When wz-GaN:Sr,Hf with 8.33% Sr and 8.33% Hf as percentages of all cation sites (zero stress, one Ga₄₀Sr₄Hf₄N₄₈ special quasirandom structure (SQS)) is calculated with r2SCAN+rVV10 (remark: not checked against measurements), the stiffened longitudinal acoustic velocity along c is 6.90 km/s.